Within HSE06, TaVNb₂O₁₀ [Pm] (remark: doubtful: it includes the strain energy of another functional's geometry) is found to have a mixing energy relative to TaNbO₅ and VNbO₅ in the P2/m structure of 2.725 meV/atom.